| Formula | Space group | System | Theory | Remark | Result |
|---|---|---|---|---|---|
| MgAgZn2 | P4/mmm | - | DFT-PBEsol | - | energy of formation -0.08 eV/atom |
| rhombohedral In₄Te₂SeS | R3m | - | PET-MAD-S 1.6+D3(BJ) (machine-learned potential) | - | energy of formation -0.56 eV/atom |
| orthorhombic YLu₃Zr₂P₆ | Amm2 | -0.75% (010) biaxial strain | r2SCAN+SOC | - | density of states within about 0.4 eV of the Fermi level 0.251 states/eV per atom |
| rhombohedral MgZn₄Se₂Te₃ | R3m | +2% uniaxial deformation along [11̄00] | DFT-r2SCAN | - | energy relative to the unstrained cell 2.125 meV/atom; uniaxial stress, positive in tension 1.259 GPa |
| tetragonal AgIn₃As₂Se₂ | P4̄m2 | - | DFT-r2SCAN | - | lowest optical phonon at the zone centre (negative if imaginary) 29.29 cm⁻¹; mean lattice thermal conductivity at 300 K 2.274 W/(m K); lattice thermal conductivity across the c axis at 300 K 2.764 W/(m K); mean lattice thermal conductivity at 300 K with a single isotope of each element 2.280 W/(m K) |
| tetragonal Cs₂SrPbBi₂ | P4̄m2 | - | DFT-HSE06 | - | calculated band gap 0.00 eV |
| costibite cobalt antimony sulfide | Pmn2₁ | - | RPA@r2SCAN | - | energy of formation -0.45 eV/atom |
| LaSn | Cmcm | - | DFT-PBEsol | - | lowest optical phonon at the zone centre (negative if imaginary) 73.46 cm⁻¹; electron-phonon coupling constant λ 0.309; electrons' mean free path at 300 K 4.966 nm |
| Al3B2P3As2 | R3m | +0.75% biaxial strain in the (0001) plane | DFT-HSE06 | - | volume 17.9 Å³/atom |
| hexagonal RuRh₃ | P6₃/mmc | - | rSCAN | - | density of states within about 0.2 eV of the Fermi level 1.381 states/eV per atom |
| orthorhombic Al₂AsSb | Pmn2₁ | pressurized to 4.5 GPa | DFT-PBEsol | - | volume 24.3 Å³/atom |
| orthorhombic Ta₅VPd₄ | Cmmm | - | rev-vdW-DF2 | - | density of states within about 0.4 eV of the Fermi level 0.781 states/eV per atom |
| monoclinic Ge₅C₃ | Cm | - | DFT-PBEsol | - | bulk modulus 116 GPa |
| Ga6P5Sb | P3m1 | - | DFT-PBEsol | - | volume 21.4 Å³/atom |
| monoclinic Sr₂PbO₄ (strontium orthoplumbate) | P2₁/m | - | DFT-PBEsol | without LO-TO splitting | top optical phonon 631 cm-1 |
| rhombohedral SnGeSeTe | R3m | (0001) in-plane biaxial strain of +3%, no out-of-plane cell relaxation | DFT-PBEsol | - | energy relative to the unstrained cell 16.34 meV/atom; mean in-plane stress, positive in tension 3.105 GPa |
| tetragonal Al₅P₄As | I4̄ | pressurized to 1.5 GPa | DFT-r2SCAN | - | lattice constant a 8.667 Å; lattice constant c 5.482 Å; density 2.692 g/cm³; mean distance to the nearest neighbour 2.365 Å; shortest distance from As to its first shell of neighbours 2.430 Å; longest distance from As to its first shell of neighbours 2.430 Å |
| monoclinic W₇Cu | C2/m | - | EAM (force field) | - | volume 15.6 Å³/atom |
| rhombohedral CaRuCu₂ | R3m | - | PET-OMat-S (machine-learned potential) | - | shear modulus (Hill average) 26.85 GPa; Young's modulus (Hill average) 70.33 GPa; elastic constant C11 163.2 GPa; elastic constant C12 67.21 GPa; elastic constant C13 9.66 GPa; elastic constant C33 95.80 GPa |
| monoclinic Li₃TaO₄ (lithium orthotantalate) | C2/m | (001) in-plane biaxial strain of +2%, no out-of-plane cell relaxation | DFT-r2SCAN | - | static permittivity 86.3 |
| CuAl5 | Pmmm | on the lattice of AgAl5 | mBEEF | - | density of states within about 0.2 eV of the Fermi level 0.341 states/eV per atom |
| rhombohedral Na₃HgF₆ | R3 | - | BLYP | doubtful: the average over energy may be far from the value at the Fermi level itself, and can even change the other way | density of states within about 0.2 eV of the Fermi level 1.040 states/eV per atom |
| tetragonal YGa₂AlN₄ | I4̄ | - | DD-RSH-CAM | - | calculated smallest direct gap 4.171 eV |
| tetragonal La₂C | P4/mmm | - | SevenNet-0 (machine-learned potential) | - | shear modulus (Hill average) 25.57 GPa; Young's modulus (Hill average) 67.01 GPa; elastic constant C11 97.48 GPa; elastic constant C12 48.51 GPa; elastic constant C13 25.01 GPa; elastic constant C33 139.4 GPa |